First-principles data

With HSE06 ΔSCF on r2SCAN geometries, we obtain for an O atom (neighbours Ga at 1.82 Å (which has 4 O), Ga at 1.88 Å (6 O), Ga at 2.07 Å (5 O); 2.54 Å from the defect) at interstitial H (charge -1; as H on metal; nearest metals Ga at 1.8 Å, In at 2.0 Å, In at 2.7 Å, In at 3.0 Å and Ga at 3.0 Å) in amorphous phase of In-Ga-Zn-O with 2:2:1 cation stoichiometry (remark: not checked against measurements; a learned potential made the glass; usually not the lowest form at this charge; without the cell's charged background, about 0.2 eV higher per unit of positive charge) an O 1s core-level binding energy shift relative to the O average in the defect-free film of -0.08 eV.
With B2GP-PLYP-D3(BJ)//ωB97X-D3(BJ), we obtain for dissociative electron capture by gaseous RuOCl₄ to give RuOCl₃⁻ and atomic chlorine (remark: not checked against measurements) a thermochemical onset at 0 K of -1.82 eV.
Calculations on interstitial C in BN (F-43m) with r2SCAN with HSE06 band edges (remark: a lower state may be missing; a charge may not be stable) yield a lowest stable charge state q of -2 e.
Calculations on monoclinic β-Ga₂O₃ (C2/m) with 4.17% of the Ga atoms replaced by Ce (1.6×10²¹ cm⁻³) (neutral impurity under periodic boundary conditions, site surrounded by 6 O, site-symmetry group m (Cs), cell held at the undoped r2SCAN lattice, without spin-orbit coupling) with TASK on r2SCAN geometries (remark: not checked against measurements; dopant states pin the Fermi level, so the carrier count is an estimate) yield a calculated ⟨E⟩ − Ev of the minority-spin impurity band in the bandgap of 0.05 eV, a calculated lowest energy of the in-gap impurity band in the minority-spin channel with respect to the valence band edge of 0.01 eV, a calculated upper limit of the minority-spin band of impurity gap states above the valence-band maximum (VBM) of 0.10 eV, an electron filling of the in-gap impurity band (minority spin) of 100 %, an in-gap IB weight on Ce (minority spin, ↓) of 6 % and an in-gap IB weight on the NN atoms of Ce (minority spin, ↓) of 47 %.
Calculations on a regular Si-O bond near the interface of SiO2 on the polar faces of GaN (1.3 Å into the amorphous SiO2 from interface 1, the Ga face, (0001), of GaN against SiO2, total charge 0, reaction: Si-O + HF → Si-F + H-O) with DFT-HSE06 (remark: one path at one site in one model; not checked against measurements) yield a ΔE‡ (forward) of 1.93 eV, a reverse barrier of 2.22 eV and an energy of reaction (final minus initial state) of -0.29 eV.
Calculations on the aqueous cleavage of the Si-Si bond of Si(SiH3)2(OH)-SiH3 (a cluster model of silicon) by H3PO4 (3 further explicit waters, etchant at 1 mol/L, direct path with no adduct) with ωB97M-V/SMD//B3LYP-D4 (remark: this method missed its lab check) yield an electronic energy of the reactant complex relative to the isolated reactants of -41.1 kJ mol⁻¹, an electronic energy of the transition state relative to the separated reactants (Si-O forms, Si-Si breaks and H transfer) of 52.9 kJ/mol and a ΔE_elec of the product complex vs. separated reactants of -131.3 kJ mol⁻¹.
With optB88-vdW//rev-vdW-DF2, we obtain for CCHCCHCO/Ir(111) (remark: the same calculation in rev-vdW-DF2 missed its lab check) a formation energy (gas-phase references: CH₄, H₂O, H₂) of 5.61 eV.
With DFT-HSE06, we obtain for Si at an interstitial site (Siᵢ) in γ-indium monoselenide (using elemental reference phases for the atomic chemical potentials) (remark: a lower state may be missing; not checked against measurements) an E_form (EF at midgap) of 2.73 eV, a most stable charge state with the Fermi level at midgap of 2 e, a defect formation energy at the valence band maximum (q = +2) of 1.58 eV and a defect formation energy at the valence band maximum (q = 0) of 3.06 eV.